Formula & Case & Theory & Result \\
\hline
homogeneous gas reaction in which WH2Br3 and AlH3 swap ligands to yield WH3Br2 and AlH2Br & - & ωB97X-D3(BJ) & W–Br interatomic distance for the bond that reacts in the first reactant 2.41 Å; W–Br Mayer bond order in the first reactant (reacting bond) 1.13; Hirshfeld atomic charge on tungsten in reactant 1 0.35 e; separation between the Al and H atoms of the second reactant's reacting bond 1.59 Å; Mayer bond order of the reacting Al-H bond in the second reactant 0.95; net atomic charge of Al in the second reactant from Hirshfeld analysis 0.49 e \\
homogeneous gas reaction in which WHBr4 and SiH4 swap ligands to yield WH2Br3 and SiH3Br & - & ωB97X-D3(BJ) & W–Br interatomic distance for the bond that reacts in the first reactant 2.42 Å; W–Br Mayer bond order in the first reactant (reacting bond) 1.16; Hirshfeld atomic charge on tungsten in reactant 1 0.38 e; separation between the Si and H atoms of the second reactant's reacting bond 1.48 Å; Mayer bond order of the reacting Si-H bond in the second reactant 0.96; net atomic charge of Si in the second reactant from Hirshfeld analysis 0.29 e \\
pre-reaction complex of the gas-phase protolysis WBr5 + H2O2 → W(OOH)Br4 + HBr & doublet spin state & ωB97X-D3(BJ) & distance between the W and Br atoms whose bond is broken in the reaction 2.48 Å; Mayer bond order (MBO) of the W–Br bond cleaved during the reaction 1.00; distance between the H and O atoms whose bond is broken in the reaction 0.98 Å; Mayer bond order (MBO) of the H–O bond cleaved during the reaction 0.93; W-O internuclear distance for the bond formed in going from reactants to products 2.33 Å; W-O Mayer bond order (bond formed by the reaction) 0.37 \\
pre-reaction complex of the gas-phase protolysis WBr5 + (CH3)3CNH2 → W((CH3)3CNH)Br4 + HBr & doublet spin state & ωB97X-D3(BJ) & distance between the W and Br atoms whose bond is broken in the reaction 2.43 Å; Mayer bond order (MBO) of the W–Br bond cleaved during the reaction 1.13; distance between the H and N atoms whose bond is broken in the reaction 1.02 Å; Mayer bond order (MBO) of the H–N bond cleaved during the reaction 0.95; W-N internuclear distance for the bond formed in going from reactants to products 2.30 Å; W-N Mayer bond order (bond formed by the reaction) 0.42 \\